an isolated pair of neutral Xe and Hf atoms, lowest electronic state found, relative to the separate atoms; scalar-relativistic PBE0 (remark: not checked against measurements; lacks spin-orbit coupling, which matters here); pair interaction energy at an interatomic distance of 3.25 Å: 0.152 eV; pair interaction energy at an interatomic distance of 3.5 Å: 0.092 eV
ZnInGaO4 (space group R3m), Nb on Zn's site, ordered model, charge +3; r²SCAN + T-matrix (remark: not checked against measurements; the defect's scattering is probably a little low; a weak resonance can come from the cell's size; the real, disordered material conducts heat much less well); ν_res for phonon scattering: 1.8 THz
Ge₆Ir₇Sc₄ (space group Im-3m, no. 229), r2SCAN-relaxed structure; r²SCAN + spin-orbit coupling + Boltzmann transport with a constant mean free path (remark: not checked against measurements); transverse Lorentz-force magnetoresistance Δρ/ρ (mean over three axes, B × MFP = 100 T nm): 0.51 %; transverse Lorentz-force magnetoresistance Δρ/ρ (mean over three axes, B × MFP = 1000 T nm): 21 %; orbital Δρ/ρ (B ∥ I, three-axis average, Bℓ = 100 T nm): 0.33 %; orbital Δρ/ρ (B ∥ I, three-axis average, Bℓ = 1000 T nm): 10 %
baddeleyite-type hafnia, Nb at the Hf position (Nb_Hf), charge -1, spin 1, about C1 symmetry, nucleus: Hf with 7 O at 2.06 to 2.25 Å, 3.38 Å from the atom with the most spin; r²SCAN on HSE06 geometries (remark: hardly checked against measurements for such a metal; the isotropic part lacks core polarization); ¹⁷⁷Hf isotropic hyperfine parameter a_iso: 2.99 MHz; ¹⁷⁷Hf anisotropic hyperfine parameter b (A∥ = a + 2b): 0.23 MHz
Si(001)-(2×1):H surface with SB steps of the rebonded type, bare only at the reaction site, reaction Si2H6(g) → SiH3* + SiH3* (dissociative adsorption; SiH3 goes to the Si atom and SiH3 to the Ge atom) at two neighbouring rebonded atoms at a step's foot (bare Si and bare Ge), lateral cell area of 4.73 nm²; RPBE//r²SCAN+rVV10 (remark: r2SCAN+rVV10 missed its lab check on barriers); E_a from the adsorbed state: 0.48 eV; TS energy vs. separated reactants: 0.47 eV; activation energy of the reverse reaction: 2.30 eV
gaseous 1-dimethylamino-2-propanol (Hdmap), C atom (bonded to 2 H, N and C), in the isolated-molecule limit; HSE06 ΔSCF on r²SCAN+rVV10 geometries; carbon 1s ionisation energy referred to the vacuum level and calibrated against one measured line: 291.27 eV; ΔBE(C 1s) vs. gas-phase CH₄ (reference C bonded to 4 H): 0.43 eV
fluorine incorporated in place of oxygen in an amorphous oxide of In, Ga and Zn in the atomic ratio 2:1:1, original O-site coordination: 1 Ga + 2 In at 1.87, 2.05 and 2.14 Å, respectively; HISS (remark: a learned potential made the glass; not checked against measurements; one site in one model; includes a lasting rearrangement of the glass); transition level ε(+1/−1) measured down from the CBM: -0.16 eV
gas-phase reaction SnMe3(OEt) → SnMe2(OEt) + Me; a collision-limit estimate on ωB97M-V//PBE0-D3(BJ) (remark: not checked against measurements); upper bound on log10(k∞/s⁻¹) at 200 °C: -13.5; upper bound on log10(k∞/s⁻¹) at 300 °C: -7.9; upper bound on log10(k∞/s⁻¹) at 400 °C: -4.0
Ni5Sb2 (space group C2/m), r2SCAN structure, axes b < c < a; r²SCAN + spin-orbit coupling; average Fermi velocity: 3.69 ×10⁵ m/s
As vacancy near the Al₂O₃/cation-terminated In₀.₅Ga₀.₅As(001) interface, 4.8 Å into the In0.5Ga0.5As from interface 2, the lower cation-terminated (001) face of In0.5Ga0.5As against Al2O3, at a site bonded to 2 Ga + 2 In, Fermi level at the VBM of In0.5Ga0.5As, against grey As; HISS (remark: one site in one model; not checked against measurements); formation energy of the defect with charge q = +3: 2.46 eV; formation energy of the defect with charge q = +2: 2.75 eV; formation energy of the defect with charge q = +1: 2.43 eV; formation energy of the defect with charge q = -1: 4.30 eV
a 2-atom Ir cluster on a free monolayer of MoS2, with one top S in 16 missing, unreacted with the surface; r²SCAN+rVV10 (remark: this method missed its lab check; only one of the forms has an atom in the vacancy); energy of the heaped or upright form less the flat-lying form: 3.04 eV
p(2×2)-O/Ir(111) (0.25 ML, fcc hollow), Al atom (bonded to 3 Cl, and to O of the surface) of intact adsorbed AlCl3, adsorbed at a surface density of 0.98 × 10¹⁴ per cm²; r²SCAN ΔSCF on r²SCAN+rVV10 geometries (remark: its lab check passed, but had no case like this; its calibration, in a metal, may not carry over); Al 2p3/2 core-level binding energy (CLBE, Fermi-level reference, aligned to one measured peak): 74.09 eV
Ti₅Si₃ (pentatitanium trisilicide) (space group P6₃/mcm, no. 193), Ag at the Si position (Ag_Si); optB86b-vdW on r²SCAN geometries (remark: not checked against measurements); Ag impurity formation energy, referenced to bulk Ag and bulk Si: 2.82 eV
Cu9S5 (space group R-3m); DFT (r2SCAN); a (hexagonal axes): 3.850 Å; lattice parameter c (hexagonal setting): 48.111 Å
alpha-quartz silicon dioxide (space group P3₂21, no. 154), Pd at an interstitial site (Pdᵢ); r²SCAN with HSE06 band edges (remark: a lower state may be missing; less sure for a partly filled d or f shell; the host's gap may be too narrow); transition level ε(+1/0) measured from the VBM: 4.25 eV; transition level ε(+1/0) measured down from the CBM: 3.54 eV; transition level ε(0/−1) measured from the VBM: 6.67 eV; transition level ε(0/−1) measured down from the CBM: 1.12 eV; transition level ε(−1/−2) measured from the VBM: 6.96 eV; transition level ε(−1/−2) measured down from the CBM: 0.84 eV
amorphous In-Ga-Zn-O (In:Ga:Zn = 10:1:1), In atom (bonded to 5 O; 3.96 Å from the defect) at an O vacancy (charge +2; the missing O was bonded to 2 In, 1 Ga and 1 Zn; nearest metals Zn at 1.9 Å, In at 2.3 Å, In at 2.5 Å, Ga at 2.5 Å and Ga at 3.6 Å); LAK on r²SCAN geometries (remark: such values missed their lab check, which had only other elements; a learned potential made the glass); ¹¹⁵In quadrupolar coupling constant C_Q: 241 MHz